Calculated properties

CH2C(C)NCCHN on the mixed cobalt/silicon-terminated CoSi2 (110) surface / RPBE//rev-vdW-DF2 (remark: the same calculation in rev-vdW-DF2 missed its lab check) / ΔE_f (vs. CH4(g), NH3(g), H2(g)): 10.10 eV
H interstitial near the interface between HfO2/SiO2 and Si0.75Ge0.25(001) strained to Si, 1.3 Å into the amorphous SiO2 from interface 1, the upper (001) face of Si0.75Ge0.25 against SiO2, bonded to 1 Si at charge +1, bonded to 1 Si at charge -1, Fermi level at the VBM of Si0.75Ge0.25, against H2 molecules / HISS (remark: one site in one model; not checked against measurements) / ΔH_f (q = -1): 1.22 eV
oxygen vacancy near the HfO2/Ge(001) interface, 0.2 Å into the amorphous HfO2 from interface 2, the lower (001) face of Ge against HfO2, at a site bonded to 2 Ge + 1 Hf, Fermi level at the VBM of Ge, against O2 molecules / hybrid DFT (HSE06) (remark: one site in one model; not checked against measurements) / ΔH_f (q = -1): 4.13 eV / ΔH_f (q = -2): 4.93 eV
interstitial In atom in the vicinity of the a-HfO2/a-InGaZn4O7 interface, 2.7 Å into the amorphous HfO2 from interface 1, bonded to 5 O at charge +3, bonded to 2 Hf + 3 O at charge +1, Fermi level at the VBM of amorphous InGaZn4O7, against tetragonal In / DFT (r2SCAN) (remark: one site in one model; not checked against measurements) / ΔH_f (q = +1): -0.67 eV
interstitial O atom in the vicinity of the a-Al2O3/a-SiO2 interface, 0.3 Å into the amorphous SiO2 from interface 2, bonded to 1 Al + 1 O + 1 Si at charge 0, bonded to 3 Al at charge -2, Fermi level at the VBM of amorphous Al2O3, against O2 molecules / HISS (remark: one site in one model; not checked against measurements) / ΔH_f (q = 0): 1.32 eV
atomic Ru adsorbed on Ru(10-15) precovered with 11.8 O per nm², 1.35 nm² cell / r²SCAN+rVV10//rev-vdW-DF2 (remark: the same calculation in rev-vdW-DF2 missed its lab check on clean surfaces; the layer rearranges into a higher form than its reference, and a lower one may exist; the search may have missed a lower arrangement of the layer) / formation energy with respect to Ru(s): -0.04 eV / ΔΔE_ads vs. clean surface (positive = weaker binding): -0.45 eV
PF* on Rh(100) / rev-vdW-DF2 (remark: this method missed its lab check) / ΔE_f (vs. HF(g), PH3(g), H2(g)): -3.54 eV
interstitial H near the Si(001)/Si4O5N2 interface, 4.3 Å into the amorphous Si4O5N2 from interface 1, bonded to 1 N at charge +1, bonded to 1 Si at charge -1, Fermi level at the VBM of Si, against H2 molecules / hybrid DFT (HSE06) (remark: one site in one model; its depth differs with its charge; not checked against measurements) / ΔH_f (q = +1): 0.62 eV